First-principles data

Ba₂Te₂SeS in P1 by DFT-PBEsol (remark: doubtful: the k-mesh, or the interpolation on it, may be too coarse) -> alloy formation enthalpy from the P1 parent compounds Ba₂Se₃S and Ba₂Te₃S 9.454 meV/atom